Computed values

When a neutral missing Cu atom in CuGe in P6_3/mmc (32-atom supercell) is calculated with DFT (r2SCAN), the average outward displacement of the defect's nearest neighbors is -0.091 Å and the largest displacement of a host atom is 0.099 Å.
When a neutral P-on-Ni antisite in Cs2NiP2S6 in P2_1/c (44-atom supercell) is calculated with hybrid DFT (HSE06), the average outward displacement of the defect's nearest neighbors is 0.075 Å and the largest displacement of a host atom is 0.845 Å.
We ran DFT (r2SCAN) on a neutral missing Zr atom (next to 5 Ge, 6 Pd and 4 Zr) in ZrPdGe in P2_1/m (36-atom supercell) and found that its average outward displacement of the defect's nearest neighbors is -0.027 Å and its largest displacement of a host atom is 0.192 Å.
We ran DFT (r2SCAN) on a neutral Ti vacancy in TiNb2As in P1 (32-atom cell) and found that its average outward displacement of the defect's nearest neighbors is -0.025 Å and its largest displacement of a host atom is 0.156 Å.
When a neutral Mg-on-La antisite in MgLaRh4 in F-43m (24-atom supercell) is calculated with DFT (r2SCAN), the average outward displacement of the defect's nearest neighbors is -0.114 Å and the largest displacement of a host atom is 0.206 Å.
We ran DFT (r2SCAN) on a neutral Mg-on-Na antisite (site 3 of 4) in Na4MgSi2Se6 in C2 (26-atom cell) and found that its average outward displacement of the defect's nearest neighbors is -0.076 Å and its largest displacement of a host atom is 0.136 Å.
We ran DFT (r2SCAN) on a neutral N vacancy (next to 3 Al) in In3Al3N4As2 in Cm (36-atom cell) and found that its average outward displacement of the defect's nearest neighbors is 0.577 Å and its largest displacement of a host atom is 1.126 Å.
We ran DFT (r2SCAN) on a neutral missing Ag atom in AgCu3Al2 in P3m1 (54-atom supercell) and found that its average outward displacement of the defect's nearest neighbors is -0.042 Å and its largest displacement of a host atom is 0.062 Å.
We ran DFT (r2SCAN) on a neutral Nb-on-Ta antisite (next to 6 Mo, 2 Nb and 6 Ta) in Ta4NbMo3 in Pmmm (32-atom supercell) and found that its average outward displacement of the defect's nearest neighbors is 0.001 Å and its largest displacement of a host atom is 0.011 Å.
When a neutral missing Mg atom in BaMgSi in Pnma (24-atom supercell) is calculated with DFT (r2SCAN), the average outward displacement of the defect's nearest neighbors is 0.163 Å and the largest displacement of a host atom is 0.344 Å.
We ran hybrid DFT (HSE06) on a neutral Ga-on-In antisite in InGaAl3N5 in Imm2 (50-atom supercell) and found that its average outward displacement of the defect's nearest neighbors is -0.151 Å and its largest displacement of a host atom is 0.151 Å.
We ran DFT (r2SCAN) on a neutral K-on-Te antisite in K2PdTe2 in C2/m (35-atom supercell) and found that its average outward displacement of the defect's nearest neighbors is 0.114 Å and its largest displacement of a host atom is 0.405 Å.
When a neutral missing O atom (site 2 of 3) in CaBiO3 in C2/c (40-atom supercell) is calculated with DFT (r2SCAN), the average outward displacement of the defect's nearest neighbors is 0.089 Å and the largest displacement of a host atom is 0.722 Å.
When a neutral Cl-on-N antisite in VNCl4 in P-1 (36-atom supercell) is calculated with r²SCAN+D3(BJ), the average outward displacement of the defect's nearest neighbors is 0.345 Å and the largest displacement of a host atom is 0.420 Å.
When a neutral missing Ga atom in Li2TlGaSe4 in I-4 (64-atom supercell) is calculated with hybrid DFT (HSE06), the average outward displacement of the defect's nearest neighbors is -0.570 Å and the largest displacement of a host atom is 2.687 Å.
When a neutral Zn vacancy in YPt2Zn in P4/mmm (32-atom cell) is calculated with DFT (PBEsol), the average outward displacement of the defect's nearest neighbors is 0.037 Å and the largest displacement of a host atom is 0.260 Å.
When a neutral Au-on-Pt antisite in Mg4Pt2PdAu in R-3m (32-atom supercell) is calculated with DFT (r2SCAN), the average outward displacement of the defect's nearest neighbors is 0.038 Å and the largest displacement of a host atom is 0.057 Å.
We ran DFT (PBEsol) on a neutral missing Si atom in Co6AlSi in P4/mmm (32-atom supercell) and found that its average outward displacement of the defect's nearest neighbors is -0.054 Å and its largest displacement of a host atom is 0.079 Å.
When a neutral Pd-on-Mg antisite in MgPd5Ga in P4/mmm (28-atom supercell) is calculated with DFT (r2SCAN), the average outward displacement of the defect's nearest neighbors is -0.017 Å and the largest displacement of a host atom is 0.028 Å.
When a neutral N vacancy (next to 6 Sc) in Sc2InGaN4 in R3m (32-atom cell) is calculated with DFT (r2SCAN), the average outward displacement of the defect's nearest neighbors is 0.061 Å and the largest displacement of a host atom is 0.062 Å.
When a neutral Al-on-In antisite (site 4 of 4) in In4AlPSb4 in Cm (30-atom supercell) is calculated with DFT (r2SCAN), the average outward displacement of the defect's nearest neighbors is -0.126 Å and the largest displacement of a host atom is 0.136 Å.
We ran DFT (r2SCAN) on a neutral missing Pt atom (next to 9 Pt and 3 W) in WPt5 in R32 (24-atom supercell) and found that its average outward displacement of the defect's nearest neighbors is -0.059 Å and its largest displacement of a host atom is 0.124 Å.
We ran r²SCAN+D3(BJ) on a neutral missing Ca atom in Ca2PbI6 in P-31m (27-atom supercell) and found that its average outward displacement of the defect's nearest neighbors is 0.078 Å and its largest displacement of a host atom is 0.181 Å.
When a neutral Mo-on-Nb antisite (site 4 of 5) in TaNb14Mo in P4/mmm (32-atom supercell) is calculated with DFT (r2SCAN), the average outward displacement of the defect's nearest neighbors is -0.042 Å and the largest displacement of a host atom is 0.043 Å.
When a neutral missing Ga atom (site 1 of 4) in InGa2P3 in P3m1 (36-atom supercell) is calculated with DFT (r2SCAN), the average outward displacement of the defect's nearest neighbors is -0.039 Å and the largest displacement of a host atom is 0.094 Å.
When a neutral Cu vacancy (site 2 of 2) in MgAgCu2 in I-4m2 (32-atom cell) is calculated with DFT (r2SCAN), the average outward displacement of the defect's nearest neighbors is 0.000 Å and the largest displacement of a host atom is 0.108 Å.
When a neutral Ga-on-P antisite (site 2 of 3) in Ga4P3Sb in R3m (32-atom supercell) is calculated with DFT (r2SCAN), the average outward displacement of the defect's nearest neighbors is 0.025 Å and the largest displacement of a host atom is 0.041 Å.
When a neutral missing Ba atom (site 1 of 2) in Ba3YFe2O9 in P-3m1 (30-atom supercell) is calculated with DFT (r2SCAN), the average outward displacement of the defect's nearest neighbors is 0.016 Å and the largest displacement of a host atom is 0.137 Å.
When a neutral missing As atom (site 4 of 5) in InAl7PAs7 in Cm (32-atom supercell) is calculated with DFT (r2SCAN), the average outward displacement of the defect's nearest neighbors is -0.132 Å and the largest displacement of a host atom is 0.474 Å.
We ran DFT (r2SCAN) on a neutral Mn vacancy (next to 3 Ge, 10 Mn and 2 Si) in Mn10Ge3Si3 in P-62m (32-atom cell) and found that its average outward displacement of the defect's nearest neighbors is -0.009 Å and its largest displacement of a host atom is 0.165 Å.
We ran DFT (r2SCAN) on a neutral missing In atom (site 5 of 7) in In7N6As in P1 (28-atom supercell) and found that its average outward displacement of the defect's nearest neighbors is 0.009 Å and its largest displacement of a host atom is 3.183 Å.
When a neutral missing Au atom in HfAuAl in P-6m2 (36-atom supercell) is calculated with DFT (r2SCAN), the average outward displacement of the defect's nearest neighbors is -0.110 Å and the largest displacement of a host atom is 0.110 Å.